First-principles data

compound, symmetry, theory, energy relative to the Amm2 structure [meV/atom]
cubic BaTiO3, Pm-3m, rigid-ion Morse (force field), 0.00